Calculated properties

aqueous cleavage of the B-O bond of [B(OH)F2-OSiH3]⁻ (a cluster model of borosilicate glass) by F⁻, 3 more waters included explicitly, 1 mol dm⁻³ etchant, proceeds dissociatively; ωB97M-V/SMD//B3LYP-D4 (remark: this method missed its lab check; continuum solvation is poor at so high a charge); free energy of the pre-reaction complex with respect to the isolated reactants at 25 °C 39.1 kJ/mol; G(intermediate) − G(separated reactants) at 25 °C (bond cleaved, no new bond in its place) 130.9 kJ/mol; ΔGPC relative to isolated reactants (T = 25 °C) 44.4 kJ/mol
H3PO4-promoted aqueous hydrolysis of the Si-Si bond of SiH(SiH3)(OH)-SiH3 (Si cluster model), microsolvated by 3 extra waters, 1 mol/L etchant, associative route; DLPNO-CCSD(T)/CBS//B3LYP-D4 plus ωB97M-V/SMD solvation (remark: this method missed its lab check); free energy of the pre-reaction complex with respect to the isolated reactants at 25 °C 17.5 kJ/mol; ΔG_TS1 referenced to the separate reactants (Si–O bond making and H transfer, T = 25 °C) 107.2 kJ/mol; ΔG(separated reactants → intermediate adduct) at 25 °C 106.5 kJ/mol; G(TS2) − G(separated reactants) for Si–Si breaking with 2 H transfers at 25 °C 124.7 kJ/mol; ΔGPC relative to isolated reactants (T = 25 °C) -62.7 kJ/mol